Calculated properties

With r²SCAN, we obtain for V4Zn2CN [P-3m1, trigonal] a plasma energy ħω_p of 2.05 eV, a root-mean-square Fermi velocity of 2.15 ×10⁵ m/s, a λ × ρ0 of 26.9 ×10⁻¹⁶ Ω m², an ωp,min of 1.35 eV, a plasma frequency along the direction where it is highest of 2.32 eV and a ρ0λ along the best axis of 20.9 ×10⁻¹⁶ Ω m².
Calculations on ErMg2 Laves phase with r²SCAN yield a plasma energy ħω_p of 3.43 eV, a root-mean-square Fermi velocity of 3.68 ×10⁵ m/s, a λ × ρ0 of 16.0 ×10⁻¹⁶ Ω m², an ωp,min of 3.27 eV, a plasma frequency along the direction where it is highest of 3.51 eV and a ρ0λ along the best axis of 15.3 ×10⁻¹⁶ Ω m².
With r²SCAN, we obtain for Ti4Pd5Ag [P4/mmm] a plasma energy ħω_p of 4.08 eV, a root-mean-square Fermi velocity of 3.39 ×10⁵ m/s, a λ × ρ0 of 10.9 ×10⁻¹⁶ Ω m², an ωp,min of 3.76 eV, a plasma frequency along the direction where it is highest of 4.24 eV and a ρ0λ along the best axis of 9.52 ×10⁻¹⁶ Ω m².
With r²SCAN, we obtain for Sc4MgAu5 [P4/mmm, tetragonal] a plasma energy ħω_p of 5.22 eV, a root-mean-square Fermi velocity of 5.98 ×10⁵ m/s, a λ × ρ0 of 11.6 ×10⁻¹⁶ Ω m², an ωp,min of 4.82 eV, a plasma frequency along the direction where it is highest of 5.41 eV and a ρ0λ along the best axis of 10.6 ×10⁻¹⁶ Ω m².
Calculations on Fe2MnSn [I4mm, tetragonal] with r²SCAN yield a plasma energy ħω_p of 1.66 eV, a root-mean-square Fermi velocity of 1.78 ×10⁵ m/s, a λ × ρ0 of 37.3 ×10⁻¹⁶ Ω m², an ωp,min of 1.58 eV, a plasma frequency along the direction where it is highest of 1.69 eV and a ρ0λ along the best axis of 36.5 ×10⁻¹⁶ Ω m².
Calculations on YPt4Zn2Al [R-3m] with r²SCAN yield a plasma energy ħω_p of 5.32 eV, a root-mean-square Fermi velocity of 6.84 ×10⁵ m/s, a λ × ρ0 of 13.1 ×10⁻¹⁶ Ω m², an ωp,min of 4.59 eV, a plasma frequency along the direction where it is highest of 5.65 eV and a ρ0λ along the best axis of 11.6 ×10⁻¹⁶ Ω m².
Calculations on Ti5Pt4Ga [P4/mmm, tetragonal] with r²SCAN yield a plasma energy ħω_p of 3.99 eV, a root-mean-square Fermi velocity of 4.15 ×10⁵ m/s, a λ × ρ0 of 13.6 ×10⁻¹⁶ Ω m², an ωp,min of 3.01 eV, a plasma frequency along the direction where it is highest of 4.40 eV and a ρ0λ along the best axis of 11.4 ×10⁻¹⁶ Ω m².
With r²SCAN, we obtain for Cu3SbSe4 [P-43m, cubic] a plasma energy ħω_p of 2.41 eV, a root-mean-square Fermi velocity of 4.38 ×10⁵ m/s and a λ × ρ0 of 38.5 ×10⁻¹⁶ Ω m².
Calculations on SrPtSn [Pnma] with r²SCAN yield a plasma energy ħω_p of 3.41 eV, a root-mean-square Fermi velocity of 5.38 ×10⁵ m/s, a λ × ρ0 of 24.0 ×10⁻¹⁶ Ω m², an ωp,min of 2.84 eV, a plasma frequency along the direction where it is highest of 3.85 eV and a ρ0λ along the best axis of 19.7 ×10⁻¹⁶ Ω m².
Calculations on Sr2Pt3InGa4 [P-4m2, tetragonal] with r²SCAN yield a plasma energy ħω_p of 4.82 eV, a root-mean-square Fermi velocity of 6.19 ×10⁵ m/s, a λ × ρ0 of 13.4 ×10⁻¹⁶ Ω m², an ωp,min of 2.90 eV, a plasma frequency along the direction where it is highest of 5.54 eV and a ρ0λ along the best axis of 10.1 ×10⁻¹⁶ Ω m².
With r²SCAN, we obtain for Sr4AuGa3 [Pmm2, orthorhombic] a plasma energy ħω_p of 2.82 eV, a root-mean-square Fermi velocity of 3.45 ×10⁵ m/s, a λ × ρ0 of 22.8 ×10⁻¹⁶ Ω m², an ωp,min of 1.48 eV, a plasma frequency along the direction where it is highest of 3.52 eV and a ρ0λ along the best axis of 15.2 ×10⁻¹⁶ Ω m².
With r²SCAN, we obtain for HfZr2Ni4Ge4 [Immm] a plasma energy ħω_p of 2.11 eV, a root-mean-square Fermi velocity of 2.72 ×10⁵ m/s, a λ × ρ0 of 39.0 ×10⁻¹⁶ Ω m², an ωp,min of 1.13 eV, a plasma frequency along the direction where it is highest of 2.66 eV and a ρ0λ along the best axis of 27.8 ×10⁻¹⁶ Ω m².
Calculations on CaPd2Bi [Pmmn] with r²SCAN yield a plasma energy ħω_p of 3.99 eV, a root-mean-square Fermi velocity of 5.27 ×10⁵ m/s, a λ × ρ0 of 17.5 ×10⁻¹⁶ Ω m², an ωp,min of 2.96 eV, a plasma frequency along the direction where it is highest of 4.78 eV and a ρ0λ along the best axis of 12.9 ×10⁻¹⁶ Ω m².
With r²SCAN, we obtain for Ta6NbIr [Cmmm, orthorhombic] a plasma energy ħω_p of 5.51 eV, a root-mean-square Fermi velocity of 4.67 ×10⁵ m/s, a λ × ρ0 of 8.57 ×10⁻¹⁶ Ω m², an ωp,min of 4.89 eV, a plasma frequency along the direction where it is highest of 6.33 eV and a ρ0λ along the best axis of 6.73 ×10⁻¹⁶ Ω m².
Calculations on Sr2Pd3AgGa4 [P-4m2, tetragonal] with r²SCAN yield a plasma energy ħω_p of 4.96 eV, a root-mean-square Fermi velocity of 6.26 ×10⁵ m/s, a λ × ρ0 of 13.2 ×10⁻¹⁶ Ω m², an ωp,min of 3.98 eV, a plasma frequency along the direction where it is highest of 5.38 eV and a ρ0λ along the best axis of 10.9 ×10⁻¹⁶ Ω m².
Calculations on Cu3Ag [C2/m, monoclinic] with r²SCAN yield a plasma energy ħω_p of 8.28 eV, a root-mean-square Fermi velocity of 11.0 ×10⁵ m/s, a λ × ρ0 of 8.17 ×10⁻¹⁶ Ω m², an ωp,min of 7.95 eV, a plasma frequency along the direction where it is highest of 8.62 eV and a ρ0λ along the best axis of 7.59 ×10⁻¹⁶ Ω m².
Calculations on Ta5AlB2 [I4/mcm] with r²SCAN yield a plasma energy ħω_p of 3.00 eV, a root-mean-square Fermi velocity of 3.56 ×10⁵ m/s, a λ × ρ0 of 20.3 ×10⁻¹⁶ Ω m², an ωp,min of 2.74 eV, a plasma frequency along the direction where it is highest of 3.13 eV and a ρ0λ along the best axis of 19.2 ×10⁻¹⁶ Ω m².
With r²SCAN, we obtain for Pd5AlSi [P4/mmm] a plasma energy ħω_p of 5.25 eV, a root-mean-square Fermi velocity of 7.85 ×10⁵ m/s, a λ × ρ0 of 14.5 ×10⁻¹⁶ Ω m², an ωp,min of 5.03 eV, a plasma frequency along the direction where it is highest of 5.67 eV and a ρ0λ along the best axis of 12.1 ×10⁻¹⁶ Ω m².
With r²SCAN, we obtain for SrNi4Ga6 [P-6m2, hexagonal] a plasma energy ħω_p of 4.88 eV, a root-mean-square Fermi velocity of 6.36 ×10⁵ m/s, a λ × ρ0 of 14.3 ×10⁻¹⁶ Ω m², an ωp,min of 3.41 eV, a plasma frequency along the direction where it is highest of 6.95 eV and a ρ0λ along the best axis of 7.48 ×10⁻¹⁶ Ω m².
Calculations on Mg4Ag2Ga3 [C2/m, monoclinic] with r²SCAN yield a plasma energy ħω_p of 6.23 eV, a root-mean-square Fermi velocity of 9.61 ×10⁵ m/s, a λ × ρ0 of 13.0 ×10⁻¹⁶ Ω m², an ωp,min of 5.62 eV, a plasma frequency along the direction where it is highest of 6.55 eV and a ρ0λ along the best axis of 12.0 ×10⁻¹⁶ Ω m².
Calculations on Sr3Pd2Ga2 [Pbcm, orthorhombic] with r²SCAN yield a plasma energy ħω_p of 1.99 eV, a root-mean-square Fermi velocity of 2.57 ×10⁵ m/s, a λ × ρ0 of 36.1 ×10⁻¹⁶ Ω m², an ωp,min of 1.36 eV, a plasma frequency along the direction where it is highest of 2.56 eV and a ρ0λ along the best axis of 25.1 ×10⁻¹⁶ Ω m².
With r²SCAN, we obtain for La3Ru2Zn [P4/mmm, tetragonal] a plasma energy ħω_p of 4.33 eV, a root-mean-square Fermi velocity of 4.62 ×10⁵ m/s, a λ × ρ0 of 13.3 ×10⁻¹⁶ Ω m², an ωp,min of 3.17 eV, a plasma frequency along the direction where it is highest of 4.80 eV and a ρ0λ along the best axis of 10.8 ×10⁻¹⁶ Ω m².
Calculations on Fe4Rh [I4/m] with r²SCAN yield a plasma energy ħω_p of 5.49 eV, a root-mean-square Fermi velocity of 5.69 ×10⁵ m/s, a λ × ρ0 of 11.5 ×10⁻¹⁶ Ω m², an ωp,min of 5.42 eV, a plasma frequency along the direction where it is highest of 5.52 eV and a ρ0λ along the best axis of 10.3 ×10⁻¹⁶ Ω m².
Calculations on Ca3AgZn3 [C2/m, monoclinic] with r²SCAN yield a plasma energy ħω_p of 3.94 eV, a root-mean-square Fermi velocity of 4.67 ×10⁵ m/s, a λ × ρ0 of 16.2 ×10⁻¹⁶ Ω m², an ωp,min of 2.88 eV, a plasma frequency along the direction where it is highest of 4.44 eV and a ρ0λ along the best axis of 12.8 ×10⁻¹⁶ Ω m².
With r²SCAN, we obtain for Pd4InSi [Pnma, orthorhombic] a plasma energy ħω_p of 4.77 eV, a root-mean-square Fermi velocity of 6.64 ×10⁵ m/s, a λ × ρ0 of 15.0 ×10⁻¹⁶ Ω m², an ωp,min of 4.41 eV, a plasma frequency along the direction where it is highest of 5.41 eV and a ρ0λ along the best axis of 11.6 ×10⁻¹⁶ Ω m².
With r²SCAN, we obtain for Mn3Ir [P6_3/mmc, hexagonal] a plasma energy ħω_p of 3.69 eV, a root-mean-square Fermi velocity of 3.81 ×10⁵ m/s, a λ × ρ0 of 15.0 ×10⁻¹⁶ Ω m², an ωp,min of 3.07 eV, a plasma frequency along the direction where it is highest of 4.70 eV and a ρ0λ along the best axis of 9.54 ×10⁻¹⁶ Ω m².
Calculations on HfTiCSb [P-6m2, hexagonal] with r²SCAN yield a plasma energy ħω_p of 4.72 eV, a root-mean-square Fermi velocity of 5.02 ×10⁵ m/s, a λ × ρ0 of 11.6 ×10⁻¹⁶ Ω m², an ωp,min of 3.47 eV, a plasma frequency along the direction where it is highest of 5.23 eV and a ρ0λ along the best axis of 9.45 ×10⁻¹⁶ Ω m².
With r²SCAN, we obtain for ScPd2AgGa2 [P-3m1, trigonal] a plasma energy ħω_p of 5.73 eV, a root-mean-square Fermi velocity of 6.98 ×10⁵ m/s, a λ × ρ0 of 10.9 ×10⁻¹⁶ Ω m², an ωp,min of 4.99 eV, a plasma frequency along the direction where it is highest of 6.06 eV and a ρ0λ along the best axis of 9.83 ×10⁻¹⁶ Ω m².
With r²SCAN, we obtain for TaCuGa [Amm2, orthorhombic] a plasma energy ħω_p of 2.55 eV, a root-mean-square Fermi velocity of 3.23 ×10⁵ m/s, a λ × ρ0 of 26.9 ×10⁻¹⁶ Ω m², an ωp,min of 2.05 eV, a plasma frequency along the direction where it is highest of 3.31 eV and a ρ0λ along the best axis of 17.7 ×10⁻¹⁶ Ω m².
With r²SCAN, we obtain for Pt3AuO6 [Cmmm, orthorhombic] a plasma energy ħω_p of 2.14 eV, a root-mean-square Fermi velocity of 3.66 ×10⁵ m/s, a λ × ρ0 of 42.0 ×10⁻¹⁶ Ω m², an ωp,min of 1.43 eV, a plasma frequency along the direction where it is highest of 2.99 eV and a ρ0λ along the best axis of 22.7 ×10⁻¹⁶ Ω m².
Calculations on BaMgZn2Al [I4mm, tetragonal] with r²SCAN yield a plasma energy ħω_p of 4.79 eV, a root-mean-square Fermi velocity of 6.12 ×10⁵ m/s, a λ × ρ0 of 14.3 ×10⁻¹⁶ Ω m², an ωp,min of 4.47 eV, a plasma frequency along the direction where it is highest of 4.94 eV and a ρ0λ along the best axis of 13.0 ×10⁻¹⁶ Ω m².
Calculations on B2 NdTl with r²SCAN yield a plasma energy ħω_p of 3.57 eV, a root-mean-square Fermi velocity of 4.76 ×10⁵ m/s and a λ × ρ0 of 26.5 ×10⁻¹⁶ Ω m².